[LAK on r2SCAN geometries] low-density amorphous structure of InGaZnO4 at 5.53 grams per cubic centimetre, Ga atom (bonded to 4 O at 1.76 to 1.93 Å), melt-quench model no. 7, without defects (remark: such values missed their lab check; a learned potential made the glass): quadrupole coupling C_Q of ⁷¹Ga = -27.1 MHz